Sn₆Ge₅Si (space group P3m1)
functional: HSEsol
DOS within ~0.4 eV of EF: 0.119 states/eV per atom

Ir6Al2B (space group Fm-3m), (111) surface, 13.6 Å film
functional: rMS-RPBEl
DOS within ~0.2 eV of EF: 0.663 states/eV per atom

Ir₂ErSi₂ (space group I4/mmm)
functional: GGA-PBEsol
a: 4.038 Å
cell parameter along the c axis: 9.907 Å
mass density: 12.50 g cm⁻³
mean nearest-neighbor separation: 2.527 Å
minimum atomic pair distance r_min: 2.383 Å

SnZrS₃Se (space group Cm), freestanding sheet, 2 ML
functional: HSE06+D3
cleaving energy: 0.22 J/m2

CdSrCs₂As₂ (space group P4̄m2), Cs-site Ra, 1/8 substitution
functional: GGA-PBEsol
substitution energy E_sub: -0.05 eV

Zr₆Ba₂O₁₃ (space group C2/m)
functional: SOGGA
DOS within ~0.4 eV of EF: 0.185 states/eV per atom

Sr₂SbBr, film, in (001) orientation,, t_film ≈ 10 Å, surface ∥ parent {100}_cubic, outermost Sb → P
functional: r²SCAN
VBM depth below vacuum: 3.54 eV

zircon (ZrSiO₄), Si-site Ga, 1/6 substitution
functional: r²SCAN
substitution energy E_sub: 6.33 eV